Task: estimate the PBEsol result for Pb6S2SeTe3 (C2/m).
Answer: k at 193 nm 1.433